DFT results

rev-vdW-DF2 gives the reaction BO* → B* + O* on Ir(111) a B-O separation at the saddle point for the dissociating bond of 2.10 Å, a magnitude of the imaginary frequency at the transition state in the rigid-slab approximation of 314 cm⁻¹, a transition-state net Bader charge of the adsorbate of -0.23 e and a ΔE_ZPE‡ for the forward reaction of -0.02 eV.